Q: What does r2SCAN meta-GGA give for NiFe₃P₂ [No. 26]?
A: The mean Bader charge on iron atoms is 0.36 e, the mean Bader charge on nickel atoms is 0.25 e and the mean Bader charge on phosphorus atoms is -0.67 e.

Task: estimate the r2SCAN meta-GGA result for Ag₂LiGe [No. 225].
Answer: mean Bader charge on lithium atoms 0.87 e, mean Bader charge on silver atoms -0.30 e and mean Bader charge on germanium atoms -0.26 e

Task: estimate the r2SCAN meta-GGA result for GaPd₄As [No. 62].
Answer: mean Bader charge on palladium atoms -0.18 e, mean Bader charge on gallium atoms 0.62 e and mean Bader charge on arsenic atoms 0.11 e

Q: What does r2SCAN+rVV10 give for ErKS₂ [No. 166]?
A: The mean Bader charge on potassium atoms is 0.80 e, the mean Bader charge on erbium atoms is 1.98 e and the mean Bader charge on sulfur atoms is -1.39 e.

Q: What does r2SCAN meta-GGA give for AgRhMg₄La₂ [No. 38]?
A: The mean Bader charge on lanthanum atoms is 1.13 e, the mean Bader charge on magnesium atoms is 0.94 e, the mean Bader charge on rhodium atoms is -3.36 e and the mean Bader charge on silver atoms is -2.64 e.

Q: What does r2SCAN+rVV10 give for C₁₄H₁₃NO₆Zn [No. 2]?
A: The mean Bader charge on nitrogen atoms is -1.35 e, the mean Bader charge on hydrogen atoms is 0.25 e, the mean Bader charge on zinc atoms is 1.37 e, the mean Bader charge on carbon atoms is 0.30 e and the mean Bader charge on oxygen atoms is -1.26 e.

Task: estimate the r2SCAN meta-GGA result for GaSc₃O₆ [No. 36].
Answer: mean Bader charge on scandium atoms 2.11 e, mean Bader charge on gallium atoms 1.87 e and mean Bader charge on oxygen atoms -1.37 e

Q: What does r2SCAN meta-GGA give for La₂Se₃O₁₂ [No. 167]?
A: The mean Bader charge on lanthanum atoms is 2.36 e, the mean Bader charge on selenium atoms is 3.07 e and the mean Bader charge on oxygen atoms is -1.16 e.

Q: What does r2SCAN meta-GGA give for TiCuSr₂S₅ [No. 36]?
A: The mean Bader charge on strontium atoms is 1.53 e, the mean Bader charge on copper atoms is 0.60 e, the mean Bader charge on titanium atoms is 1.88 e and the mean Bader charge on sulfur atoms is -1.11 e.

Task: estimate the r2SCAN meta-GGA result for CuIrRuSi [No. 216].
Answer: mean Bader charge on ruthenium atoms -0.30 e, mean Bader charge on iridium atoms -0.99 e, mean Bader charge on copper atoms 0.32 e and mean Bader charge on silicon atoms 0.97 e

Q: What does r2SCAN+rVV10 give for Y₂Se [No. 63]?
A: The mean Bader charge on yttrium atoms is 0.79 e and the mean Bader charge on selenium atoms is -1.57 e.

Task: estimate the r2SCAN+rVV10 result for AlK₆Sb₃ [No. 11].
Answer: mean Bader charge on potassium atoms 0.74 e, mean Bader charge on aluminum atoms 1.47 e and mean Bader charge on antimony atoms -1.96 e

Task: estimate the r2SCAN meta-GGA result for SrK₄Si₃O₉ [No. 40].
Answer: mean Bader charge on potassium atoms 0.85 e, mean Bader charge on strontium atoms 1.65 e, mean Bader charge on silicon atoms 3.30 e and mean Bader charge on oxygen atoms -1.66 e

Q: What does r2SCAN meta-GGA give for NbYC₂ [No. 62]?
A: The mean Bader charge on yttrium atoms is 1.85 e, the mean Bader charge on niobium atoms is 1.80 e and the mean Bader charge on carbon atoms is -1.83 e.

Q: What does r2SCAN+U give for Ce₃CI₅ [No. 2]?
A: The mean Bader charge on cerium atoms is 1.61 e, the mean Bader charge on carbon atoms is -1.41 e and the mean Bader charge on iodine atoms is -0.68 e.

Q: What does r2SCAN meta-GGA give for YMn2Ge2 [I4/mmm]?
A: The mean Bader charge on yttrium atoms is 1.71 e, the mean Bader charge on manganese atoms is 0.39 e and the mean Bader charge on germanium atoms is -1.24 e.

Q: What does r2SCAN meta-GGA give for CaAl2S4 [Cccm]?
A: The mean Bader charge on calcium atoms is 1.59 e, the mean Bader charge on aluminum atoms is 2.35 e and the mean Bader charge on sulfur atoms is -1.57 e.

Q: What does r2SCAN+rVV10 give for CaRbCl₃ [No. 140]?
A: The mean Bader charge on rubidium atoms is 0.88 e, the mean Bader charge on calcium atoms is 1.59 e and the mean Bader charge on chlorine atoms is -0.82 e.

Q: What does r2SCAN meta-GGA give for Al₂Au₄Ag₃ [No. 12]?
A: The mean Bader charge on silver atoms is 0.07 e, the mean Bader charge on gold atoms is -0.90 e and the mean Bader charge on aluminum atoms is 1.70 e.

Q: What does r2SCAN+rVV10 give for Cu(CO)(HSO₄) [No. 14]?
A: The mean Bader charge on copper atoms is 0.89 e, the mean Bader charge on hydrogen atoms is 0.67 e, the mean Bader charge on carbon atoms is 1.07 e, the mean Bader charge on sulfur atoms is 4.06 e and the mean Bader charge on oxygen atoms is -1.34 e.

Task: estimate the r2SCAN meta-GGA result for Ba2Ni2Cu [Immm].
Answer: mean Bader charge on barium atoms 1.03 e, mean Bader charge on nickel atoms -0.76 e and mean Bader charge on copper atoms -0.53 e

Task: estimate the r2SCAN meta-GGA result for Al₉Sc₂Y [No. 123].
Answer: mean Bader charge on yttrium atoms 1.22 e, mean Bader charge on scandium atoms 1.27 e and mean Bader charge on aluminum atoms -0.42 e

Q: What does r2SCAN meta-GGA give for V3WMo8 [Immm]?
A: The mean Bader charge on vanadium atoms is 0.72 e, the mean Bader charge on tungsten atoms is -0.31 e and the mean Bader charge on molybdenum atoms is -0.23 e.

Task: estimate the r2SCAN+rVV10 result for W3MoTe2Se6 [P3m1].
Answer: mean Bader charge on tungsten atoms 1.02 e, mean Bader charge on molybdenum atoms 1.08 e, mean Bader charge on tellurium atoms -0.32 e and mean Bader charge on selenium atoms -0.58 e

Task: estimate the r2SCAN meta-GGA result for PtPd₆Ba₂P [No. 12].
Answer: mean Bader charge on barium atoms 1.33 e, mean Bader charge on palladium atoms -0.32 e, mean Bader charge on platinum atoms -0.77 e and mean Bader charge on phosphorus atoms 0.01 e

Task: estimate the r2SCAN meta-GGA result for Cu2FeGa [P4/mmm].
Answer: mean Bader charge on copper atoms -0.19 e, mean Bader charge on iron atoms 0.23 e and mean Bader charge on gallium atoms 0.14 e

Task: estimate the r2SCAN meta-GGA result for Ag₂Mg₄Ba [No. 166].
Answer: mean Bader charge on barium atoms 1.21 e, mean Bader charge on magnesium atoms 1.19 e and mean Bader charge on silver atoms -2.99 e

Task: estimate the r2SCAN+rVV10 result for Zn₃SrAs₃ [No. 176].
Answer: mean Bader charge on strontium atoms 1.44 e, mean Bader charge on zinc atoms 0.47 e and mean Bader charge on arsenic atoms -0.95 e

Task: estimate the r2SCAN meta-GGA result for Pt₂Rh₂Zr₇ [No. 44].
Answer: mean Bader charge on zirconium atoms 1.30 e, mean Bader charge on rhodium atoms -2.33 e and mean Bader charge on platinum atoms -2.23 e

Task: estimate the r2SCAN+U result for PdMnY₂O₆ [No. 14].
Answer: mean Bader charge on yttrium atoms 2.25 e, mean Bader charge on manganese atoms 1.94 e, mean Bader charge on palladium atoms 1.06 e and mean Bader charge on oxygen atoms -1.25 e

Q: What does r2SCAN+rVV10 give for LaNaFr₂Cl₆ [No. 225]?
A: The mean Bader charge on francium atoms is 0.89 e, the mean Bader charge on sodium atoms is 0.88 e, the mean Bader charge on lanthanum atoms is 2.09 e and the mean Bader charge on chlorine atoms is -0.79 e.

Task: estimate the r2SCAN meta-GGA result for Nb₂Y₅O₁₂ [No. 12].
Answer: mean Bader charge on yttrium atoms 2.25 e, mean Bader charge on niobium atoms 2.63 e and mean Bader charge on oxygen atoms -1.38 e